Computed values

short-circuited IrO<sub>2</sub>(100)/Hf<sub>0.5</sub>Zr<sub>0.5</sub>O<sub>2</sub>(001)/IrO<sub>2</sub>(100) capacitor with a polar Pca2_1 film and O-terminated electrodes, 8 cation planes thick, ordered alloy, rutile IrO2 strained to fit the film, abrupt single-domain model, polarization counted from cubic fluorite, with 1/2 N added for each outermost cation at its top interface, polarized away from the top interface, at the interface that the polarization points toward by r²SCAN+rVV10 (remark: not checked against measurements; an electrode reconstructed; the film reconstructed here) → Zr(film)–O(electrode) contacts per unit interface area 6.3 per nm², closest Zr(film)···O(electrode) contact 2.04 Å, average Zr–O contact length (Zr in the film, O in the electrode) 2.22 Å, Hf(film)–Ir(electrode) contacts per unit interface area 6.3 per nm², closest Hf(film)···Ir(electrode) contact 2.68 Å, average Hf–Ir contact length (Hf in the film, Ir in the electrode) 3.23 Å
H-covered GaN(000-1), neutral Y atom on Ga's site, H on three top atoms in four, 1.05 nm² cell by ωB97M-V//r²SCAN+rVV10 (remark: r2SCAN+rVV10 missed its lab check) → E(layer 2) − E(layer 6) -0.26 eV
amorphous SiO<sub>2</sub> film with Mo(110) top and bottom electrodes and 1.8 × 10¹⁴ cm⁻² of extra oxygen, Mo atom (bonded to 1 C at 1.96 Å, 1 O at 2.22 Å and 6 Mo at 2.58 to 3.31 Å; bonded to the added C; in the electrode's outer plane) at interstitial C (0.3 Å outside the electrode's outer plane) in a stack by PBEsol ΔSCF on r²SCAN geometries (remark: atoms' shifts narrowly missed their lab check; one small model of the interface; the stack has a lower, rebuilt form) → Mo 3d5/2 CEBE (zero at E<sub>F</sub>, scale calibrated to one measured line) 228.12 eV, Mo 3d XPS chemical shift from the mean line of the electrode interior in the defect-free stack -0.01 eV, Mo 3d binding energy shift due to initial-state effects, relative to the line averaged over the electrode interior before the defect is introduced 0.06 eV, final-state shift ΔE<sub>final</sub>(Mo 3d) from the defect-free electrode-interior average -0.07 eV
a-Ga-Zn-O (cation ratio Ga:Zn = 2:1), O atom (bonded to 2 Ga and 1 Zn; 3.45 Å from the defect) at an O vacancy (charge 0; the missing O was bonded to 2 Ga and 1 Zn; nearest metals Ga at 1.4 Å, Zn at 1.7 Å, Ga at 1.8 Å, Zn at 3.3 Å and Ga at 3.5 Å) by r²SCAN (remark: such values missed their lab check; a learned potential made the glass) → C_Q(¹⁷O) 5.46 MHz, electric-field-gradient (EFG) asymmetry η 0.62
zinc-blende GaAs in F-43m, vanadium (V, which isn't a vacancy) on Ga's site, charge 0, spin 1, about Td symmetry, nucleus: V with 4 As at 2.47 Å, part of the defect and with the most spin by r²SCAN on HSE06 geometries (remark: not checked against measurements) → ⁵¹V nuclear quadrupole coupling constant (NQCC) 0.00 MHz
diamond-cubic Ge in Fd-3m, Cd on Ge's site, charge -2 by HSE06 (partly with r²SCAN force constants) + T-matrix (remark: not checked against measurements) → lowest resonant phonon-scattering frequency, sharp or broad, from the scattering phase shifts 1.7 THz
gaseous In(MeCp)Me, name: methyl(methylcyclopentadienyl)indium by binary-encounter-Bethe (BEB) theory on G0W0 levels//ωB97X-D3(BJ) (remark: this method missed its lab check) → peak electron-impact TICS 23.8 Å²
GaSb (F-43m) with Cd on 3.12% of the Ga sites (5.5×10²⁰ cm⁻³), periodic array of neutral dopants, at the undoped r2SCAN+rVV10 lattice, no spin-orbit coupling by r²SCAN (remark: not checked against measurements) → root-mean-square matrix element for hole scattering by dopants, multiplied by the cell volume, at wavevector transfer 0.52 Å⁻¹ and 0.30 eV from the band edge 78 eV Å³
baddeleyite-type HfO<sub>2</sub>, pair made of a substitutional Sn impurity at the Hf site and a substitutional Ca impurity at the Hf site, charge -2, atom: Sn with 6 O at 1.97 to 2.15 Å, part of the defect by HSE06 ΔSCF on r²SCAN geometries (remark: such values missed their lab check, which had only other elements) → Sn 3d core-level shift with respect to Sn_Hf in the 0 charge state -0.53 eV
SnS<sub>2</sub> monolayer on a polar CuBiP<sub>2</sub>S<sub>6</sub> monolayer, √3×√3 on 1×1 cells, rotated by 30°, the polar layer strained to fit, the polar layer's dipole away from SnS2, which lies on its side without the Cu by HSE06 on r²SCAN+rVV10 geometries (remark: not checked against measurements) → E<sub>v</sub>(SnS<sub>2</sub>) − E<sub>v</sub>(polar layer) -0.585 eV, SnS<sub>2</sub> VBM vs. vacuum below the polar layer -7.105 eV, CBM offset ΔE<sub>CBM</sub> of SnS<sub>2</sub> referenced to the polar layer -1.017 eV, conduction band minimum of SnS<sub>2</sub> relative to the vacuum level below the polar layer -4.617 eV
hydroxylated (0001) surface of α-Al<sub>2</sub>O<sub>3</sub> with a bridging OH density of 15.3 nm⁻², intact adsorbed NbCl5, coverage 0.73 per nm² by r²SCAN on r²SCAN+rVV10 geometries (remark: a bond of the surface opens) → change in the vacuum energy level from the adsorbate-free to the adsorbate-covered surface 1.51 eV
amorphous In-Ga-Zn oxide (In:Ga:Zn = 1:4:1), O atom (neighbours Ga at 1.80 Å (which has 4 O), Zn at 1.91 Å (4 O), In at 2.39 Å (5 O)), defect-free, quenched sample 8, 1 eV broadening, energy scale calibrated to ZnO's measured peak by r²SCAN with a full core hole (remark: such values missed their lab check; a learned potential made the glass) → E<sub>peak</sub> (O K-edge XAS, peak 5 of 5) 545.5 eV
clean Si<sub>0.5</sub>Ge<sub>0.5</sub>(001)-2×1, band of the umbrella of SiH3 bonded to Si (one mode per cell) at the reacting site after the step Si2H6(g) → Si2H5* + H* (at the two atoms of one dimer (bare Si and bare Si)), 2.5 nm² cell by PBEsol (remark: the product may have lower forms) → harmonic normal-mode frequency 798 cm-1
rutile TiO2 in P42/mnm, Hg on Ti's site, net spin 1 μB at charge -1 and 0 μB at charge -2 by HISS (remark: one charge is never the lowest (negative U); depends on the cell's size; the host also self-traps holes; from an extrapolated curve; such barriers missed their lab check, and real ones can be far lower) → ΔE<sub>b</sub> for hole capture, q = -2 (classical, from potential energy curves along the configuration coordinate) 0.01 eV
reaction AlCl3* → AlCl2* + Cl* on Al/Ni-terminated NiAl(110) precovered with 3.7 (Cp) per nm², 1.64 nm² cell by harmonic transition-state theory on RPBE//rev-vdW-DF2 (remark: the saddle has no imaginary mode on a rigid slab; any barrier to entering the layer is left out; may be too fast, as any rise to the separated fragments isn't counted) → log₁₀ of the reaction probability per gas-surface collision at 300 °C, without blocking by the layer -19.2
ligand exchange [TeO(OH)<sub>2</sub>(H<sub>2</sub>O)] + C<sub>4</sub>H<sub>6</sub>O<sub>6</sub> → [Te(C<sub>4</sub>H<sub>4</sub>O<sub>6</sub>)(OH)<sub>2</sub>] + 2 H<sub>2</sub>O in water, ligand, in any protonation state: L-tartrate by r²SCAN-D4/SMD//B3LYP-D4 with no outer waters (remark: not checked against measurements, and ωB97M-V/SMD's mean absolute error on binding constants is 9.3 log units) → log_10 K (25 °C) 7.0